When the reaction O-H* + O-SiH2I* → (O)2SiH2* + HI (later ligand exchange; following O-H* + SiH2I2 → O-SiH2I* + HI; the grafted Si is bonded to one O of the surface) on amorphous SiO2 with 4.1 OH/nm² (1.45 nm² supercell) is calculated with RPBE//r2SCAN+rVV10 (remark: r2SCAN+rVV10 missed its lab check on barriers; one patch of a glass that a learned potential made), the activation energy is 0.88 eV and the activation energy of the reverse reaction starting from the adsorbed products is 0.88 eV.
We ran rev-vdW-DF2//r2SCAN+rVV10 on the reaction Si2H6(g) → SiH3* + SiH3* (dissociative adsorption; the two halves go to the two atoms of one dimer) at whichever two nearby dimer atoms give the lowest path (bare Si and bare Si) on clean Si(001)-2×1, strained by +1.5% in its plane (2.44 nm² cell) (remark: r2SCAN+rVV10 missed its lab check on barriers; a lower path may exist) and found that its Ea from the adsorbed state is 0.60 eV, its relative energy of the transition state (zero = separated reactants) is 0.08 eV, its reverse barrier height Eb,rev is 2.49 eV and its overall reaction barrier, maximum energy rise from any state to a subsequent state is 0.60 eV.